{"formula": "GaSbSeTe2", "case": "sheet", "xc": "DFT-LDA", "remark": "doubtful", "electron affinity χ [eV]": 5.21}